compound; space group; case; functional; remark; result; experimental value
Sr3Ta2O8; R-3m; -; mBEEF; -; average volume per atom 16.1 Å³/atom; -
silicon dioxide; P-1; -; PBEsol; -; "calculated largest spacing between adjacent energy levels near the Fermi level 5.673 eV; calculated energy gap between occupied and unoccupied states 5.673 eV"; SiO2 (quartz, P3121): band gap = 9.0 eV (approximate)
Ba2CdH6; I4/mmm; neutral Cd-on-Ba antisite, 36-atom cell; mBEEF; -; "calculated largest spacing between adjacent energy levels near the Fermi level 1.731 eV; calculated energy gap between occupied and unoccupied states 1.731 eV"; -
SrMg2N2; P4mm; substitutional silicon impurity at the nitrogen site (site 2 of 2), 1 in 16; r2SCAN; -; "total magnetic moment per cell 0.999 Bohr magnetons; maximum site-projected spin moment 0.185 Bohr magnetons"; -
BaSr5O6; C2/m; -; HSE06; -; "calculated largest spacing between adjacent energy levels near the Fermi level 4.448 eV; calculated energy gap between occupied and unoccupied states 4.448 eV"; -
WTi3Mo2C6; C2/m; -; PBEsol; -; DOS within ~0.4 eV of E_F 0.331 states/eV per atom; -
RaF2; Fm-3m; (110) surface, 6.7 Å film; HSEsol; -; electron affinity χ 0.84 eV; -
Co2AlSi2; P-3m1; substitutional nickel impurity at the cobalt site, 1 in 18; PBEsol; -; substitution energy E_sub 0.00 eV; -
Fr4ZrTe4; Fmm2; -; HSE06; -; average volume per atom 54.5 Å³/atom; -
Au2AgZn; P4/mmm; neutral N interstitial, 32-atom cell, from the pure elements; r2SCAN; -; E_f 2.76 eV; -
Hf3Ti3Si4; Amm2; -; LDA; -; DOS within ~0.4 eV of E_F 0.715 states/eV per atom; -
Sc4RhPd2Ag; R-3m; -; r2SCAN+D3(BJ); doubtful: it includes the strain energy of another functional's geometry; heat of formation -0.81 eV per atom; -
BaCoGe(100) slab; P4/nmm; 14.0 Å film; PBEsol; -; surface energy 0.83 J m⁻²; -
In2Al5As6Sb; Cm; neutral As vacancy (site 1 of 6), 42-atom cell; PBEsol; -; maximum site-projected spin moment 0.100 Bohr magnetons; -
V2CrMn; Fm-3m; (110) surface, 6.1 Å film; HSE06; -; DOS within ~0.2 eV of E_F 0.771 states/eV per atom; -
TiOsRuSi; F-43m; substitutional boron impurity at the silicon site, 1 in 8; PET-OMat-S (machine-learned potential); -; substitution energy E_sub 2.55 eV; -